Simulation summary

orthorhombic Mo2O4(P2O7) [#62] by DFT-HSE06 -> calculated band gap 4.22 eV
monoclinic SrFeF5 [#14] by r²SCAN+U -> calculated band gap 3.95 eV
FrAmTe2 [R-3m] by DFT-HSE06 -> calculated band gap 0.39 eV
MoTe2 [P63mc] by DFT-HSE06 -> calculated band gap 1.29 eV [experimental value: MoTe2 (2H): band gap 1.0 eV (approximate value)]
monoclinic Ti8Bi2Sb [#12] by DFT-r2SCAN -> calculated band gap 0.00 eV
IrPt3Ge4 [Pm] by DFT-r2SCAN -> calculated band gap 0.00 eV
NaCo(CO3)(SO4) [P1] by DFT-HSE06 -> calculated band gap 2.04 eV
hexagonal Sc3NiPt2Sn3 [#189] by DFT-r2SCAN -> calculated band gap 0.00 eV
monoclinic NaAuP [#12] by DFT-r2SCAN -> calculated band gap 0.00 eV
monoclinic Na2IrH7 [#15] by DFT-HSE06 -> calculated band gap 4.68 eV
tetragonal Cu2BeSiTe4 [#121] by DFT-HSE06 -> calculated band gap 0.82 eV
monoclinic NaCr2Se4 [#10] by DFT-HSE06 -> calculated band gap 0.00 eV
tetragonal NbSe4 [#124] by DFT-r2SCAN -> calculated band gap 0.00 eV
CaYMg17 [R3m] by DFT-r2SCAN -> calculated band gap 0.00 eV
orthorhombic CuNiMnS4 [#74] by DFT-HSE06 -> calculated band gap 0.00 eV
Mg4FeO5 [P-1] by DFT-HSE06 -> calculated band gap 3.68 eV
orthorhombic RbCuZrTeSe2 [#63] by DFT-HSE06 -> calculated band gap 0.43 eV
GdAuSi [P63/mmc] by DFT-HSE06 -> calculated band gap 0.00 eV
benitoite-type BaTiGe3O9 by DFT-HSE06 -> calculated band gap 5.02 eV
triclinic CaSi2B2O8 [#2] by DFT-HSE06 -> calculated band gap 8.03 eV
Sr4PaNp3N8 [R-3m] by DFT-HSE06 -> calculated band gap 0.00 eV
trigonal Mg7Mn5O12 [#156] by r²SCAN+U -> calculated band gap 2.81 eV
tetragonal FePd4Au3 [#123] by DFT-r2SCAN -> calculated band gap 0.00 eV
orthorhombic LiSr2TaN3F [#61] by DFT-HSE06 -> calculated band gap 4.10 eV
BaZnCm2O5 [I4/mcm] by DFT-r2SCAN -> calculated band gap 3.21 eV
Au8Zn2Sb [C2/m] by DFT-r2SCAN -> calculated band gap 0.00 eV
Sc2PtCu [P4/mmm] by DFT-r2SCAN -> calculated band gap 0.00 eV
monoclinic KNdW2O8 (potassium neodymium tungstate) [#12] by DFT-HSE06 (remark: 4f levels left out) -> calculated band gap 5.18 eV
HPO3 [P21/c] by DFT-HSE06 -> calculated band gap 7.45 eV
monoclinic MnPd4Ag [#12] by DFT-r2SCAN -> calculated band gap 0.00 eV
monoclinic CuSbTe [#12] by DFT-HSE06 -> calculated band gap 0.11 eV
RhPt3Cu [P21/m] by DFT-HSE06 -> calculated band gap 0.00 eV